Simulation summary

DFT (PBEsol) run on Heusler TiRu2Al (Fm-3m) finished: lattice parameter a = 6.026 Å
DFT (PBE) run on tetragonal CaPbB4C4 (I422) finished: lattice parameter a = 5.381 Å, c = 8.089 Å, ρ_calc = 4.801 g/cc, mean nearest-neighbour distance = 1.805 Å, min. internuclear distance = 1.540 Å
r2SCAN meta-GGA run on orthorhombic TaW (Cmme) finished: lattice parameter a = 3.227 Å, cell parameter along the b axis = 4.621 Å, c = 9.068 Å, ρ_calc = 17.92 g/cc, mean nearest-neighbour distance = 2.741 Å, min. internuclear distance = 2.701 Å
DFT (PBE) run on gamma-MoC (P-6m2) finished: lattice parameter a = 2.914 Å, c = 2.822 Å, ρ_calc = 8.640 g/cc, mean nearest-neighbour distance = 2.196 Å, average bond length from Mo to its 6 closest atoms = 2.196 Å; vs experimental value: a = 2.898, c = 2.809 Å (WC type, 298 K), density 8.65 g/cm³ (γ, hexagonal)
DFT (PBE) run on CaGa2P2 (P63/mmc) finished: lattice parameter a = 3.869 Å, c = 16.53 Å; vs experimental value: a = 3.824, c = 16.393 Å (hexagonal, single crystal, 200 K)
DFT (PBEsol) run on trigonal CoNiAsSb (P3m1) finished: lattice parameter a = 3.725 Å, c = 5.029 Å, ρ_calc = 8.638 g/cc, mean nearest-neighbour distance = 2.432 Å, min. internuclear distance = 2.394 Å
DFT (PBE) run on HfZr3O8 (Immm), Pd substituting for Zr (site 1 of 2), 1 in 6 finished: lattice parameter a = 6.487 Å, cell parameter along the b axis = 6.862 Å, c = 6.903 Å, average of the 6 shortest interatomic distances from the doping site = 2.067 Å, per-atom volume change ΔV/V0 = -1.609 %
DFT-LDA run on rhombohedral CeHgO3 (R32) finished: lattice parameter a = 5.688 Å, c = 16.08 Å
DFT (PBEsol) run on θ-TaN finished: lattice parameter a = 2.926 Å, c = 2.874 Å; vs experimental value: a = 2.936, c = 2.885 Å (B_h)
DFT (PBE) run on rock-salt ZrN (Fm-3m), C substituting for N, 6.25% C finished: lattice parameter a = 4.592 Å, average of the 6 shortest interatomic distances from the doping site = 2.282 Å, per-atom volume change ΔV/V0 = 0.485 %
r²SCAN+D3(BJ) run on Bi2S3 (R-3m) finished: lattice parameter a = 4.014 Å, c = 28.04 Å
PBE+D3(BJ) run on rhombohedral Bi2Te2Se (R-3m) finished: lattice parameter a = 4.298 Å, c = 29.74 Å; vs experimental value: a = 4.28, c = 29.86 Å